DFT results

Formula  System  Theory  Bader atomic charge of the Ti atom taking part in the reaction, at the transition state [e]  Bader atomic charge of the O atom taking part in the reaction, at the transition state [e]
bare TiN(100)  reaction Co(CO)3(NO) → O* + C3CoNO3* at a full inhibitor layer of aniline (bound by aniline → C6H6N* + ½ H2; 4.5 per nm²), less one molecule per cell,, 1.78 nm² cell  r2SCAN+rVV10  1.89  -0.78